Computed values

We ran TASK on an O vacancy near the interface of orthorhombic Hf0.5Zr0.5O2(100) on amorphous SiO2 (0.3 Å into the orthorhombic Hf0.5Zr0.5O2 from interface 1, at a site bonded to 1 Hf + 1 Si + 1 Zr) (remark: one site in one model; the same calculation in HSE06 missed its lab check) and found that its thermodynamic transition level (+2/0) with respect to the valence band maximum of orthorhombic Hf0.5Zr0.5O2 is 3.46 eV, its thermodynamic transition level (0/-1) with respect to the valence band maximum of orthorhombic Hf0.5Zr0.5O2 is 4.62 eV and its thermodynamic transition level (-1/-2) with respect to the valence band maximum of orthorhombic Hf0.5Zr0.5O2 is 4.49 eV.